CeGaO3 (Pm-3m): calculated and measured properties

Lattice constant a. Calculations give 3.845 Å with PBEsol. Measurements give 3.87 Å (cubic perovskite, 298 K).